Task: estimate the r²SCAN+rVV10 result for Co5Pd3 (space group R3m) (at 5 GPa).
Answer: net spin moment 1.33 Bohr magnetons per atom

Q: What does DFT (PBEsol) give for LiCu3 (space group No. 221) (using the AuCu3 cell parameters)?
A: The Hill-averaged Poisson ratio is 0.294, the longitudinal wave velocity of the polycrystalline aggregate is 3.910 km/s, the S-wave velocity of the polycrystalline material is 2.113 km/s and the Debye temperature from elastic constants is 298.7 K.

Task: estimate the r²SCAN+D3(BJ) result for W4S4Te3Se (space group Cm) (-0.8% uniaxial strain along [010]) (remark: doubtful: the gap is so narrow that the bands may be crossed or inverted).
Answer: calculated smallest valence-to-conduction band gap at the same k-point 0.276 eV

Q: What does rVV10 give for C10H8Br2I2N2Pd (space group P-1)?
A: The arithmetic mean of the Voigt and Reuss shear moduli is 4.10 GPa, the polycrystalline Young's modulus (Hill) is 10.97 GPa and the Hill-averaged Poisson ratio is 0.337.

Task: estimate the DFT (r2SCAN) result for Pb2SiC (space group No. 160).
Answer: lattice parameter a 3.388 Å, c-axis length 52.59 Å, D_calc 8.662 g/cm³, average nearest-neighbor distance 2.380 Å, minimum first-shell distance around Si 1.772 Å and d_max from Si to its first coordination shell 2.012 Å

Q: What does DFT (PBEsol) give for MgZn4SeTe4 (space group No. 160)?
A: The average electron effective mass is 0.11 mₑ.

Task: estimate the hybrid DFT (HSE06) result for Ru2As2TeSe (space group No. 2) (P = 2 GPa).
Answer: lattice parameter a 6.161 Å, b-axis length 6.179 Å, c-axis length 6.242 Å, D_calc 8.497 g/cm³, average nearest-neighbor distance 2.447 Å and minimum first-shell distance around Ru 2.376 Å

Q: What does DFT (PBEsol) give for Li7Ag2 (space group P-31m)?
A: The bulk modulus B0 is 26 GPa.

Q: What does HSE03+SOC give for Au2CuSn4 (space group R-3m)?
A: The calculated band-gap energy is 0.00 eV.

Q: What does DFT (r2SCAN) give for SrPtGa2Si (space group No. 107) (P = 5 GPa)?
A: The mean atomic volume is 18.8 Å3/atom.

Q: What does PET-MAD-S 1.6 (machine-learned potential) give for TlSeS (space group No. 14)?
A: The arithmetic mean of the Voigt and Reuss shear moduli is 8.84 GPa, the polycrystalline Young's modulus (Hill) is 23.79 GPa, the Hill-averaged Poisson ratio is 0.346, the longitudinal wave velocity of the polycrystalline aggregate is 2.511 km/s, the S-wave velocity of the polycrystalline material is 1.218 km/s and the Debye temperature from elastic constants is 132.2 K.

Q: What does vdW-DF2 give for MoRuCo (space group No. 194) (+2.25% strain applied along the [1-100] axis)?
A: The D(E) averaged from about 0.2 eV below to about 0.2 eV above EF is 0.839 states/eV per atom, the strain energy per atom is 6.364 meV/atom and the applied uniaxial stress (σ > 0 for tension) is 6.398 GPa.

Q: What does r²SCAN-L give for HfZrTi2Fe2Ru2 (space group P-4m2) (remark: doubtful: it includes the strain energy of another functional's geometry)?
A: The enthalpy of formation is -0.46 eV atom⁻¹.

Task: estimate the optB88-vdW result for C2H8IN (space group No. 12).
Answer: lowest ω_opt(Γ) (< 0 if imaginary) 37.33 cm^-1

Q: What does PET-OMAD-S (machine-learned potential) give for TaAs2 (space group No. 12) (+3% strain applied along the [010] axis)?
A: The strain energy per atom is 7.124 meV/atom and the applied uniaxial stress (σ > 0 for tension) is 4.480 GPa.

Task: estimate the hybrid DFT (HSE06) result for SrSbO3 (space group No. 12).
Answer: calculated smallest valence-to-conduction band gap at the same k-point 2.793 eV

Q: What does r²SCAN+rVV10 give for Ba2CuSi2O7 (space group P-421m) (at 2 GPa)?
A: The highest spin magnetic moment among all atomic sites is 0.700 μ_B.

Q: What does DFT (PBEsol) give for delafossite ScCuO2 (space group No. 166) ((0001) biaxial strain, ε = +3%) (remark: doubtful)?
A: The directionally averaged hole effective mass (harmonic mean) is 0.948 mₑ.

Q: What does DFT-LDA give for MnRhCoAl (space group No. 216)?
A: The net spin moment is 1.00 Bohr magnetons per atom.

Q: What does DFT (PBEsol) give for Fe4Ni3 (space group No. 139) (-2.4% strain applied along the [001] axis)?
A: The highest spin magnetic moment among all atomic sites is 2.387 μ_B, the strain energy per atom is 4.624 meV/atom and the applied uniaxial stress (σ > 0 for tension) is -5.243 GPa.

Task: estimate the r²SCAN+rVV10 result for Sn3Pb3Se2Te4 (space group No. 8).
Answer: average of the 6 shortest interatomic distances from the Pb site 3.188 Å

Q: What does DFT (PBEsol) give for ZrMnGaC (space group No. 187)?
A: The enthalpy of formation is -0.40 eV atom⁻¹.

Task: estimate the DFT (PBEsol) result for LiCuIn2Se4 (space group I-42m) (remark: doubtful: the gap is so narrow that the bands may be inverted).
Answer: directionally averaged hole effective mass (harmonic mean) 0.197 mₑ

Q: What does DFT (PBEsol) give for Fe3Sn (space group No. 194) (-0.5% strain applied along the [1-100] axis)?
A: The average Poisson strain is 0.149 %.